Calculated properties

## rhombohedral indium telluride (In3Te) (R-3m)
r2SCAN+rVV10 results
In 5s partial density of states at the Fermi level per eV per In atom: 0.093
In 5p partial density of states at the Fermi level per eV per In atom: 0.32
Te 5s partial density of states at the Fermi level per eV per Te atom: 0.036
Te 5p partial density of states at the Fermi level per eV per Te atom: 0.20

## cubic magnesium indium nitride (Mg3InN) (Pm-3m)
r2SCAN meta-GGA results
In 5s partial density of states at the Fermi level per eV per In atom: 0.050
In 5p partial density of states at the Fermi level per eV per In atom: 0.81
N 2p partial density of states at the Fermi level per eV per N atom: 0.24

## cubic Ti-V-W compound TiVW2 (F-43m)
r2SCAN meta-GGA results
Ti 3d partial density of states at the Fermi level per eV per Ti atom: 0.78
V 3d partial density of states at the Fermi level per eV per V atom: 0.86
W 5d partial density of states at the Fermi level per eV per W atom: 0.42

## U2Pd2In (P4/mbm)
r2SCAN meta-GGA results
U 6d partial density of states at the Fermi level per eV per U atom: 0.60
U 5f partial density of states at the Fermi level per eV per U atom: 1.32
Pd 4d partial density of states at the Fermi level per eV per Pd atom: 0.16
In 5s partial density of states at the Fermi level per eV per In atom: 0.030
In 5p partial density of states at the Fermi level per eV per In atom: 0.39

## V12CuGe3 (Pmmm)
r2SCAN meta-GGA results
V 3d partial density of states at the Fermi level per eV per V atom: 1.19
Cu 3d partial density of states at the Fermi level per eV per Cu atom: 0.21
Ge 4s partial density of states at the Fermi level per eV per Ge atom: 0.015
Ge 4p partial density of states at the Fermi level per eV per Ge atom: 0.17

## Ti3Co2Pt (P4/mmm)
r2SCAN meta-GGA results
Ti 3d partial density of states at the Fermi level per eV per Ti atom: 1.26
Co 3d partial density of states at the Fermi level per eV per Co atom: 0.27
Pt 5d partial density of states at the Fermi level per eV per Pt atom: 0.33

## tetragonal Mn-Ni compound Mn3Ni2 (P4/mmm)
r2SCAN meta-GGA results
Mn 3d partial density of states at the Fermi level per eV per Mn atom: 0.22
Ni 3d partial density of states at the Fermi level per eV per Ni atom: 0.36

## orthorhombic strontium nickel phosphide (SrNi10P6) (Cmce)
r2SCAN meta-GGA results
Sr 4d partial density of states at the Fermi level per eV per Sr atom: 0.29
Ni 3d partial density of states at the Fermi level per eV per Ni atom: 0.50
P 3p partial density of states at the Fermi level per eV per P atom: 0.42